Computed values

monoclinic FrRb2HgF6 (#14); r2SCAN; EFG V_zz (Hg) -19.1 ×10²¹ V/m²; mercury electric field gradient (EFG) asymmetry parameter 0.11; abs(C_Q) for Hg 179 MHz; highest pure quadrupole resonance frequency of mercury 89.5 MHz